Simulation summary

At the r2SCAN level, the (010) surface of orthorhombic LaTiO3 (Pnma) shows a surface formation energy of 1.38 J m⁻².